cubic La3LiO (Pm-3m); r2SCAN; density 5.48 g/cm³; energy above competing phases 74 meV/atom; cohesive energy 4.40 eV/atom; states at Fermi level 0.97 per eV per atom
rhombohedral Mg9La2Li8 (R-3m); r2SCAN; volume 24 Å³ per atom
monoclinic Fe2OF3 (C2/m); r2SCAN+U; formation energy -2.2 eV per atom
rhombohedral Zn2CdF6 (R-3); HSE06; calculated least direct gap 6.07 eV
Ta5NiGa3 (P63/mcm); r2SCAN+rVV10; net magnetic moment 0.0 μB per atom
tetragonal ordered Rb0.5Na0.5InTe2 (I422); r2SCAN; calculated least direct gap 1.47 eV
monoclinic CdCs2IBr3 (Cc); HSE06; calculated least direct gap 4.48 eV
rhombohedral LaSr3P3 (R3c); HSE06; calculated least direct gap 1.92 eV
hexagonal Au7P10I (P-62m); r2SCAN; density 7.96 g/cm³; energy above competing phases 15 meV/atom; cohesive energy 3.46 eV/atom
Ge2AsTe2 (R-3m); r2SCAN+rVV10; density 6.00 g/cm³; energy above competing phases 40 meV/atom; cohesive energy 3.26 eV/atom; states at Fermi level 0.12 per eV per atom
rhombohedral AuSr3 (R-3); r2SCAN; calculated band gap 0.0 eV
trigonal Bi2SeS2 (P-3m1); r2SCAN; density 6.52 g/cm³; energy above competing phases 38 meV/atom; cohesive energy 2.99 eV/atom
tetragonal FeTlO2 (I-42d); r2SCAN; density 7.40 g/cm³; energy above competing phases 30 meV/atom; cohesive energy 4.43 eV/atom
hexagonal Bi2OsLa6 (P-62m); r2SCAN+rVV10; density 8.32 g/cm³; energy above competing phases 55 meV/atom; cohesive energy 4.99 eV/atom; states at Fermi level 0.78 per eV per atom
CsNaCuS3 (C2); r2SCAN; volume 30 Å³ per atom
tetragonal Ni2Ce3B2N3 (I4/mmm); PBE; net magnetic moment 0.0 μB per atom